Q: What does r²SCAN+rVV10 give for the reaction [CHO2]* + MoO2Cl2 → Cl* + [CHO2]MoO2Cl* at a full inhibitor layer of HCOOH (bound by HCOOH → CHO2* + ½ H2; 5.6 per nm²) on pristine TiN(100) (1.78 nm² cell) (remark: not checked against measurements; from a constrained structure, not a true saddle; the constraint may raise the top)?
A: The transition-state energy (relative to the separated reactants) is 0.20 eV and the activation barrier (from the adsorbed state) is 0.80 eV.